We ran ωB97M-V/SMD//B3LYP-D4 on the fourth transition state in the aqueous cleavage of the Si-N bond of Si(NHSiH3)2F-NHSiH3 (a cluster model of silicon nitride) by HF with H3PO4 (3 further explicit waters, etchant at 1 mol/L, its parts already together, associative path; at this point: 2 H transfers) and found that its Wiberg bond index (WBI) for the Si-N bond to the departing group is 0.47, its intrinsic atomic orbital partial charge on the central silicon atom is 1.80 e and its partial charge on the leaving nitrogen from intrinsic atomic orbital analysis is -0.93 e. When Fe on Ga's site in β-Ga2O3 [C2/m] (charge 0, spin 5/2, on the Ga site with 6 O at a mean 2.00 Å, about Cs symmetry, nucleus: Ga with 4 O at 1.83 to 1.86 Å, 3.34 Å from the atom with the most spin, mean of 2 alike) is calculated with r2SCAN on HSE06 geometries (remark: the isotropic part lacks core polarization; in a test radical the isotropic part was over 25% off the all-electron value), the isotropic hyperfine parameter a(⁶⁹Ga) is 5.17 MHz and the ⁶⁹Ga anisotropic hyperfine parameter b (A∥ = a + 2b) is 0.75 MHz. When Sc,Ta-codoped polar orthorhombic Hf0.5Zr0.5O2 (Pca2₁) with 12.5% Sc and 12.5% Ta on the cation sites (all stresses relaxed to zero, one SQS model Hf12Zr12Sc4Ta4O64, homogeneous (not domain-wall) switching with polar and spacer layers swapped) is calculated with r2SCAN+rVV10 (remark: another path to the same state is lower), the V_TS per cation is 35.01 Å³ and the calculated energy band gap (at the transition state) is 4.50 eV. We ran ωB97M-V//ωB97X-D3(BJ) on gaseous RhF2(NH2)⁺ (cation of: amidodifluororhodium) (remark: a ground state's spin is unsure) and found that its ground state multiplicity M is 4.